Simulation summary

Crystal; Space group; lab value; Theory; Remark; Magnetic moment [μ_B/atom]
La2 Pb1 Se4; #122; -; HSE06+D3; -; 0.0
K1 La1 O6 Ti2; #123; -; r2SCAN+rVV10; -; 0.0
N2 U1 Zr1; #166; -; PBE; -; 0.0
Na3SbS4; I-43m; -; r2SCAN+rVV10; -; 0.0
Co3 Li1 N1; #221; -; r2SCAN; -; 1.0
F3 Li5 Nb3 O6; #189; -; r2SCAN; -; 0.0
BaLu2MgO5; Pnma; -; HSE06; -; 0.0
Ag1 Rh1 Se2; #164; -; r2SCAN+rVV10; -; 0.0
As1 Bi1 Cd2 O6; #36; -; r2SCAN; -; 0.0
As1 Cu1 Ge1 Ti1; #129; -; r2SCAN+rVV10; -; 0.0
Br2 Cr1 F1; #71; -; r2SCAN+rVV10; -; 0.0
Co1 Ge1 Mn1; #46; Co1 Ge1 Mn1 (TiNiSi type, Pnma): saturation moment per atom = 1.38 μB (approximate); r2SCAN; -; 1.5
Ga1 N3 Zn1 Zr1; #160; -; r2SCAN+rVV10; -; 0.0
KMgPO₄·H₂O; #31; -; r2SCAN; -; 0.0
SrVO3; I4/mcm; -; r2SCAN+U; -; 0.0
Cr1 Cs2 Mn2 Se4; #72; -; HSE06; -; 0.0
Cr1 Fe1 Ni2; #131; -; r2SCAN; the magnetic order is undecided; 0.1
Fe5 Si2 V1; #123; -; PBE; -; 0.6
ordered FrI₀.₅Br₂.₅; #69; -; r2SCAN+rVV10; -; 0.0
Fe1 Ru1 Sc2; #139; -; r2SCAN; -; 0.0
B2 Cr1 Fe2; #127; -; PBE; -; 0.8
Ga1 Sn1 Sr1; #194; -; PBE; -; 0.0
Zr5AgPb3; P63/mcm; -; r2SCAN; -; 0.0
BiBO3; P2/c; -; HSE06+D3; -; 0.0